Simulation summary

formula, space group, functional, result
Ni3Fe(PO4)4, "Pm, No. 6", r2SCAN+U, elastic modulus c11 141 GPa; elastic modulus c12 13.9 GPa; elastic modulus c13 34.9 GPa; elastic modulus c22 171 GPa; elastic modulus c23 9.4 GPa; elastic modulus c33 152 GPa
KCu3F6, "P1, No. 1", HSE06 hybrid DFT, magnitude of the largest Cu magnetic moment within atomic spheres 0.66 Bohr magnetons
CaPdAl3, Pnma, r2SCAN meta-GGA, "abs. cross section per particle volume (small sphere in water, 400–700 nm) 16 μm²/μm³; abs. cross section per particle volume (small sphere in water, 700–1350 nm) 5.6 μm²/μm³"
Ba6PdS5, "C2/m, No. 12", r2SCAN+rVV10, electron band mass 1.50 m_e
In2VTe4, "P-3m1, No. 164", HSE06 hybrid DFT, calculated band gap 1.1 eV
Pd2InGa, P4/mmm, r2SCAN meta-GGA, occupation n_4d per Pd atom 9.3; centroid of the occupied Pd 4d PDOS (EF = 0) -3.52 eV; occupation n_5s per In atom 1.0; centroid of the occupied In 5s PDOS (EF = 0) -6.73 eV; occupation n_5p per In atom 2.1; centroid of the occupied In 5p PDOS (EF = 0) -3.95 eV
K3Na3CdCl8, "R-3m, No. 166", r2SCAN meta-GGA, r2SCAN Eg w/o SOC 4.83 eV
V2PTe2, "R-3m, No. 166", r2SCAN+rVV10, occupation n_3d per V atom 4.0; centroid of the occupied V 3d PDOS (EF = 0) -1.90 eV; occupation n_3p per P atom 3.8; centroid of the occupied P 3p PDOS (EF = 0) -4.09 eV; occupation n_5s per Te atom 1.9; centroid of the occupied Te 5s PDOS (EF = 0) -11.03 eV